Computed values

In5Te in #164
functional: r2SCAN+rVV10
shear modulus μ: 15 GPa
modulus of elasticity in tension: 41 GPa

Nd2Ni2In in #127
functional: r²SCAN
shear modulus μ: 33 GPa
modulus of elasticity in tension: 86 GPa

LiScCuAl in F-43m
functional: r²SCAN
shear modulus μ: 70 GPa
modulus of elasticity in tension: 165 GPa

Ni4GaSi7 in #215
functional: GGA-PBEsol
shear modulus μ: 63 GPa
modulus of elasticity in tension: 166 GPa